{"compound": "MgIn2GeN4", "space_group": "I-42m", "method": "PBEsol", "remark": "without LO-TO splitting", "highest Γ-point phonon frequency [cm⁻¹]": 677}
{"compound": "Hf2SnSb3", "space_group": "P-4m2", "system": "+0.75% biaxial strain in the (100) plane", "method": "r2SCAN", "lattice parameter c [Å]": 8.727, "mass per unit volume [g/cc]": 9.694, "mean nearest-neighbor separation [Å]": 2.978, "minimum first-shell coordination distance d_min of Sn [Å]": 2.873, "largest Sn–ligand distance in the first coordination shell [Å]": 3.088, "out-of-plane strain ε⊥ for the (100) orientation [%]": -0.589}
{"compound": "AgIn2NiBi2", "space_group": "F222, No. 22", "method": "PBEsol", "density of electronic states g(E) within roughly 0.4 eV on either side of the Fermi level [states/eV per atom]": 0.465}
{"compound": "InGa4P5", "space_group": "R3m, No. 160", "method": "HSE06", "CBM effective mass [m₀]": 0.16}